Computed values

Within r2SCAN's bands and phonons, by Fröhlich's formula, LiGaS2 (Pna21) is found to have a Fröhlich polaron coupling constant for the carrier type with stronger coupling, using phonons from r2SCAN of 1.5.